{"compound": "amorphous indium-zinc oxide (1:1 In:Zn)", "system": "O atom (bonded to 4 Zn at 1.91 to 1.95 Å), defect-free, quenched sample 3", "method": "HSE06 on r2SCAN geometries", "remark": "such values missed their lab check; a learned potential made the glass", "nuclear quadrupole coupling constant C_Q of ¹⁷O [MHz]": 2.65}
{"compound": "amorphous In-Ga-Zn oxide (In:Ga:Zn = 1:4:1)", "system": "O atom (bonded to 3 Ga; to 1 In and 3 Ga without the defect; 3.28 Å from the defect) at an O vacancy holding one H (charge -1; as H on metal; the missing O was bonded to 3 Ga; nearest metals Ga at 1.5 Å, Ga at 1.6 Å, Ga at 2.1 Å, Ga at 2.7 Å and Ga at 3.4 Å)", "method": "HSE06 on r2SCAN geometries", "remark": "such values missed their lab check; a learned potential made the glass; metals trap two of the electrons, and in HSE06 such forms are almost never as stable as charge +1", "nuclear quadrupole coupling constant C_Q of ¹⁷O [MHz]": 3.40}
{"compound": "amorphous Ga2O3", "system": "O atom (bonded to 3 Ga; 3.71 Å from the defect) at an O vacancy (charge 0; the missing O was bonded to 3 Ga; nearest metals Ga at 1.3 Å, Ga at 1.7 Å, Ga at 3.0 Å, Ga at 3.2 Å and Ga at 3.3 Å)", "method": "HSE06 on r2SCAN geometries", "remark": "such values missed their lab check; a learned potential made the glass; includes a lasting rearrangement of the glass", "nuclear quadrupole coupling constant C_Q of ¹⁷O [MHz]": 6.24}
{"compound": "a-InGaZnO4 obtained at a quenching rate of 270 K ps⁻¹", "system": "O atom (bonded to 2 In and 1 Zn; 3.80 Å from the defect) at an O vacancy holding one H (charge +1; as H on metal; the missing O was bonded to 1 Ga and 3 Zn; nearest metals Ga at 1.8 Å, Zn at 2.1 Å, Zn at 2.3 Å, Zn at 2.8 Å and Zn at 2.9 Å)", "method": "HSE06 on r2SCAN geometries", "remark": "such values missed their lab check; a learned potential made the glass", "nuclear quadrupole coupling constant C_Q of ¹⁷O [MHz]": 5.59}